Calculations on FeSe in P4/nmm with r2SCAN yield a formation energy per atom of -0.4 eV/atom. When FeSe (P4/nmm) is measured, the formation enthalpy is -75.3 kJ/mol (298 K).